Compound, Method, Interfacial work of separation [J m-2], Shortest interfacial contact distance [Å], Interface dipole [eV]
α-CaF₂(111) with an orthorhombic Ag₂SO₄(001) overlayer, r2SCAN+rVV10, 0.55, 2.25, 0.61
cubic TiCoSb(100) with a triclinic Nb₂Se₉(001) overlayer, r2SCAN+rVV10, 2.39, 2.33, 1.14